Calculated properties

Formula	Space group	Method	RPBE-calculated nitrogen adsorption energy ΔE_N* [eV]
Sr3Ni6As4P2	No. 71	RPBE	0.07